Computed values

ordered Mg0.4Zn0.6O [Imm2], N incorporated on the O sublattice (N(O)) (next to 3 Mg and 1 Zn), 10% N-doped; r²SCAN; lattice constant a 3.246 Å; lattice constant b 16.20 Å; lattice constant c 4.557 Å; mean distance from the doped site to its 4 nearest neighbours 2.029 Å; change in volume per atom 1.177 %
Li2TaSbO6 [R3], neutral Li vacancy (V(Li)) (site 1 of 2), supercell size: 40 atoms; PW91; net spin moment of the cell 1 μB; largest spin moment on one atom 0.065 μB
Ga4C3 [R-3m]; PBEsol; bulk modulus 147 GPa
LaLuY2O6 [P3m1]; PBE; hole mass (harmonic mean over directions) 1.216 m_e
dhcp Al(0001) surface, 11.8 Å thin film; PBEsol; density of states within about 0.2 eV of the Fermi level 0.484 states/eV per atom
chalcopyrite CuInSe2 [I-42d], (110) surface, 8.2 Å film; MS2 (remark: doubtful: it includes the strain energy of another functional's geometry); surface energy 0.4 J/m2
NbVC(11-20) surface [P3m1], 7.5 Å thin film; PBEsol; mean distance to the nearest neighbour 2.012 Å; distance between the film's outermost nuclei 5.968 Å; shortest distance between two atoms 1.935 Å
RuNi3 [Pmmn], (100) surface, 4.1 Å film; PBEsol; density of states within about 0.2 eV of the Fermi level 1.770 states/eV per atom